Calculated properties

When PbGeCS (P3m1, No. 156) is calculated with PBE+D3(BJ), the lattice constant a is 3.396 Å, the lattice constant c is 8.026 Å, the density is 6.709 g/cm³, the mean distance to the nearest neighbour is 2.296 Å, the shortest distance from Pb to its first shell of neighbours is 2.643 Å and the longest distance from Pb to its first shell of neighbours is 2.643 Å.
When Sn3GeSi2N8 (Pm, No. 6) ((100) plane strained biaxially by +1%) is calculated with DFT-PBE, the lattice constant a is 8.293 Å, the lattice constant b is 3.236 Å, the lattice constant c is 8.432 Å, the density is 5.057 g/cm³, the mean distance to the nearest neighbour is 1.860 Å and the shortest distance from N to its first shell of neighbours is 1.738 Å.
We ran DFT-PBEsol on MnCu3KS4 (P-43m, No. 215) and found that its lattice constant a is 5.684 Å, its density is 3.734 g/cm³, its mean distance to the nearest neighbour is 2.298 Å, its shortest distance from Mn to its first shell of neighbours is 2.158 Å and its longest distance from Mn to its first shell of neighbours is 2.158 Å.
When Au3CuSn4 (P2/m) is calculated with DFT (r2SCAN), the lattice constant a is 5.456 Å, the lattice constant b is 4.322 Å, the lattice constant c is 7.442 Å, the density is 10.69 g/cm³, the mean distance to the nearest neighbour is 2.744 Å and the β of the conventional cell is 90.34 °.